- ScGaF₆ (R-3): DFT-r2SCAN bulk elastic modulus 23 GPa